## diffusion of the pair of substitutional Cl and a vacancy on Ir sites along the Σ3 (112)[1-10] symmetric tilt grain boundary in CsCl-type IrAl
r2SCAN results
remark: not checked against measurements
segregation energy from the same defect in bulk IrAl (negative if bound): -1.58 eV